When the (110) Ta2Sr2O7 surface [C2/m, #12] (11.2 Å slab) is calculated with r²SCAN+D3(BJ), the E_vac − E_CBM is 1.7 eV.

When AlPtCaBa [R3m, #160] is calculated with HSE06, the density of states N(E) averaged over approximately E_F ± 0.4 eV is 0.752 states/eV per atom.

When a silicon-on-nitrogen substitution (site 1 of 4) in Al3InN4 [P2_1, #4] (1/16 substitution) is calculated with r²SCAN+D3(BJ), the calculated max. energy gap near E_F is 0.938 eV and the calculated energy gap between occupied and unoccupied states is 0.564 eV.

We ran SevenNet-0 (machine-learned potential) on ZrWGe [Pnma] (remark: doubtful: it relaxed to a cell whose proportions differ from the given one's by over 8%) and found that its G_VRH is 38.65 GPa, its modulus of elasticity (Hill average) is 107.6 GPa, its Hill-averaged Poisson ratio is 0.392, its polycrystalline longitudinal sound velocity is 4.496 km/s, its polycrystalline transverse sound velocity is 1.898 km/s and its θ_D^el is 244.1 K.

We ran HSE06 on the (110) surface of Cs2MnCl6 [Fm-3m] (7.2 Å film) and found that its ionization potential is 7.7 eV.

We ran LDA on an iridium-on-rhodium substitution in InZnRhSr [R3m, #160] (1/8 substitution) and found that its density of states N(E) averaged over approximately E_F ± 0.4 eV is 0.546 states/eV per atom.

When CoVSrP2 [I-4m2, #119] is calculated with HSE06, the magnetic moment is 0.5 Bohr magnetons per atom.

When W3Se4STe [Cm] is calculated with vdW-DF (remark: doubtful: it includes the strain energy of another functional's geometry), the E_form is -0.3 eV atom⁻¹.

When the (001) Mo6Ta5Zr surface [Immm, #71] (13.6 Å slab) is calculated with r²SCAN, the work function is 4.7 eV.

We ran r²SCAN+D3(BJ)-ATM on a sodium-on-vanadium substitution (site 2 of 4) in V4SrO10 [P-1, #2] (1/8 substitution) and found that its ΔE_sub is 6.0 eV.

We ran r²SCAN on an iron-on-iridium substitution in Sn4IrRuCa2 [Amm2, #38] (1/4 substitution) and found that its ΔE_sub is 1.7 eV.

When NiTi3 [Pm-3n, #223] is calculated with BEEF-vdW, the density of states N(E) averaged over approximately E_F ± 0.4 eV is 1.395 states/eV per atom.